{"compound": "Al₂AgO₄", "space_group": "Pnnm", "method": "r2SCAN meta-GGA", "theoretical density [g/cm3]": 3.76, "energy above the convex hull of competing phases [meV/atom]": 214, "atomization energy per atom [eV atom⁻¹]": 5.27}